First-principles data

crystal & system & functional & remark & result \\
\hline
B1 tantalum carbide & defect pair of a Nb atom occupying a Ta lattice site and a Ta vacancy defect, lowest-energy structure on the migration pathway & DFT (r2SCAN) & a rival form or path lies close; not checked against measurements & relaxation volume ΔV$_{rel}$ -2.0 Å³ \\
bare Pnma-NiSi(010) (shortest cell edge along b) & Ru atom (bonded to H and 6 C, and to 2 Si and Ni of the surface) of intact adsorbed Ru(EtCp)2, adsorbed at an areal density of 0.44/nm² & PBEsol ΔSCF on r²SCAN+rVV10 geometries & not checked against measurements; the thin slab distorts; the surface is metastable, as it has a lower form; partly dissociated, with a bond stretched by over 18%; less sure for a transition metal in a compound & core-level Ru 3d5/2 binding-energy shift (relative to Ru bonded to 10 C in gaseous Ru(EtCp)2, after adding the adsorbate-free surface's work function) -0.73 eV \\